Computed values

At the CCSD(T)//ωB97X-D3(BJ) level, the gas-phase dissociative electron attachment e⁻ + ZnH(NEt2) → ZnH⁻ + NEt2 (remark: not checked against measurements) shows a thermodynamic threshold energy at 0 K of 2.49 eV.